First-principles data

Calculations on interstitial S (S_i) in WSi2 (tungsten disilicide) [I4/mmm] (most stable site, S next to 6 Si and 2 W, S taken from H2S with release of H2) with RPBE on rescaled r2SCAN geometries (remark: not checked against measurements) yield an energy of solution ΔE_sol (ZPE not included) of 6.94 eV and a solution energy including r2SCAN zero-point energy of 6.90 eV.
With RPBE on r2SCAN geometries, we obtain for Os replacing C (Os_C) in W2C (ditungsten carbide) [P-31m] (the lowest of the inequivalent sites, rich limits set by the pure elements or spontaneous vacancies, ignoring other compounds) (remark: not checked against measurements) a defect formation energy of dissolved Os, W-rich chemical potentials, bulk Os reference of 4.89 eV and a defect formation energy of dissolved Os, C-rich chemical potentials, bulk Os reference of 4.99 eV.
With r2SCAN+rVV10, we obtain for one He atom in In2O3 in non-crystalline form (at one cell's lowest site, centred 2.18 Å from the nearest atom of the undisturbed glass, closest contact He to O 2.28 Å) (remark: not checked against measurements; a learned potential made the glass) a solution energy (relative to the free gas, negative if bound) of 0.48 eV and a zero-point energy (ZPE) contribution to the energy of solution of 0.07 eV.
Calculations on P bound to the C vacancy in Ti2AlC [P6_3/mmc] (P next to 6 Ti, including the vacancy's formation, P taken from PH3 with release of H2, removed C referred to the pure element) with r2SCAN+rVV10 on rescaled r2SCAN geometries (remark: not checked against measurements) yield an energy of solution ΔE_sol (ZPE not included) of 1.01 eV and a solution energy including r2SCAN zero-point energy of 0.85 eV.
Calculations on Zn replacing Ni (Zn_Ni) in Ni2Si (dinickel silicide) [Pnma] (the lowest of the inequivalent sites) with RPBE on r2SCAN geometries (remark: not checked against measurements) yield a dissolution energy of Zn with elemental bulk Zn and Ni as reference states of 1.25 eV.
With r2SCAN meta-GGA, we obtain for Sb replacing Al (Sb_Al) in AuAl2 (purple plague) [Fm-3m] (rich limits set by the pure elements or spontaneous vacancies, ignoring other compounds) (remark: not checked against measurements) a defect formation energy of dissolved Sb, Au-rich chemical potentials, bulk Sb reference of 0.59 eV and a defect formation energy of dissolved Sb, Al-rich chemical potentials, bulk Sb reference of 1.32 eV.
With PBEsol on r2SCAN geometries, we obtain for Fe replacing N (Fe_N) in Ta4N3 [I4/mmm] (vacancy-ordered rock-salt structure, the lowest of the inequivalent sites) (remark: not checked against measurements) a solution energy of Fe relative to bulk Fe and N2 of 5.74 eV.
With r2SCAN meta-GGA, we obtain for interstitial S (S_i) in TaN (tantalum nitride) [P-62m] (most stable site, S takes a site of N and pushes that atom out, S next to 5 Ta and 6 N, host N displaced off the lattice sites, S taken from S2 gas) (remark: not checked against measurements; the small cell strains the interstitial, raising its energy) an energy of solution ΔE_sol (ZPE not included) of 3.85 eV and a dissolution energy including zero-point vibrational energy of 3.92 eV.
With r2SCAN meta-GGA, we obtain for an extra Re atom in amorphous Ta2N (relaxed from the largest voids, mean over sites) (remark: not checked against measurements; a learned potential made the glass) an E_sol (ref. bulk Re) of 0.67 eV.
Calculations on an interstitial Co atom in Si-rich hydrogenated amorphous silicon nitride (a-SiN:H) containing 13 at.% H (charge -1, Fermi level at mid-gap, mean over cells' lowest sites) with DD-PBE0 on r2SCAN geometries (remark: not checked against measurements; the glass is a bond-switching model; this method may prefer other sites) yield an E_sol (ref. free Co atom) of -2.37 eV.
With r2SCAN meta-GGA, we obtain for Zr replacing Si (Zr_Si) in TiSi2 (titanium disilicide) [Cmcm] (the lowest of the inequivalent sites, rich limits set by the pure elements or spontaneous vacancies, ignoring other compounds) (remark: not checked against measurements) a defect formation energy of dissolved Zr, Ti-rich chemical potentials, bulk Zr reference of 0.28 eV and a defect formation energy of dissolved Zr, Si-rich chemical potentials, bulk Zr reference of 0.98 eV.
Calculations on Ga replacing C (Ga_C) in Ti2CN [I4_1/amd] (an ordered alloy) with PBEsol on r2SCAN geometries (remark: not checked against measurements) yield a heat of solution of gallium (references: bulk Ga, diamond-phase carbon) of 4.72 eV.